Computed values

Formula  Space group  Case  Method  Remark  Magnetic moment [Bohr magnetons per atom]  measured
VO2  I41/amd  -  revPBE  -  0.3  -
TbGaAs  P-6m2  -  DFT (LDA)  -  2.2  -
Cs3RbCo2O5  C2/c  -  PBE+U  -  0.0  -
Ba2LaFe3O9  P-3m1  -  DFT-PBE  -  0.7  -
H4FePtO4  P2/m  on the lattice of H4FeNiO4  hybrid DFT (HSE06)  -  0.2  -
V4SSeTe6  P3m1  -  DFT-PBEsol  doubtful  0.3  -
MnNbP2  P-3m1  -  DFT-PBE  -  0.4  -
CoPtGe3  Pnma  -  DFT-PBE  -  0.0  -
nickel germanate  Fd-3m  -  mBJ  -  0.6  -
Na4CuPdF8  P-1  +1.6% biaxial strain in the (100) plane, other dimensions held  DFT-PBEsol  -  0.1  -
MnPd2Sb  P4/mmm  spins alternating (100) planes  DFT-PBE  -  0.0  MnPd2Sb (L21): saturation moment per atom = 1.1 μB (spontaneous magnetisation at 4.2 or 5 K)
CuGe2SnO5  P3m1  -  rev-vdW-DF2  -  0.0  -
CrSb  P63/mmc  on the lattice of CrAs  DFT-PBE  -  1.0  -
CoAg  R-3m  spins alternating (0001) planes  WC  -  0.0  -
Fe2CoNi  P4/mmm  -  DFT-PBE  -  2.0  -
Fe2Ni  P-3m1  +2% biaxial strain in the (0001) plane, other dimensions held  DFT-PBE  -  2.0  -